Simulation summary

Q: What does HSE06 ΔSCF on r2SCAN+rVV10 geometries give for a surface Zr atom (bonded to 6 O, and to Cl of the adsorbate; 1.2 Å below the adsorbate-free surface's top heavy atom; one of 4 alike) beside the adsorbed product of the step HfCl4 → HfCl3* + Cl* on clean (-111)-oriented monoclinic ZrO2 surface (surface concentration Γ = 0.75 nm⁻²) (remark: its lab check passed, but had no case like this; the product may have lower forms; less sure for a transition metal in a compound)?
A: The Zr 3d5/2 relative binding energy (substrate line set to zero) is 0.18 eV.